Simulation summary

Crystal; Symmetry; Functional; Result
Ge4Se3S; Pm; r2SCAN+rVV10; "hole effective mass in the heaviest direction 1.62 m_e; separation ΔE between the top valence band and the next lower band at the hole band edge 0.83 eV; smallest vertical gap to the next band up among states near the conduction band edge 0.04 eV; minimum energy spacing between the highest and second-highest valence bands near the band edge 0.23 eV; absolute CBM offset between spin channels 0.00 eV; magnitude of the exchange splitting of the valence band edge 0.00 eV"
ThSc; Fd-3m; r2SCAN+rVV10; calculated band gap E_g 0.00 eV